Calculated properties

Q: What does ωB97M-V/SMD//B3LYP-D4 give for the aqueous cleavage of the Ge-S bond of GeH2(OH)-SGeH3 (a cluster model of GeS2) by water (3 further explicit waters, in pure water, associative path) (remark: this method missed its lab check)?
A: The electronic energy of the reactant complex relative to the separated reactants is -33.0 kJ/mol, the electronic energy of the first transition state relative to the separated reactants (Ge-O forms and 3 H transfers) is 49.4 kJ/mol, the electronic energy of the intermediate relative to the separated reactants (adduct) is 39.9 kJ/mol and the electronic energy of the product complex relative to the separated reactants is -1.7 kJ/mol.

Task: estimate the CCSD(T)//ωB97X-D3(BJ) result for the gas-phase dissociative ionization e⁻ + SiHMe(OEt) → SiH(OEt) + CH3⁺ + 2 e⁻ (remark: not checked against measurements).
Answer: thermochemical threshold energy at 0 K 12.00 eV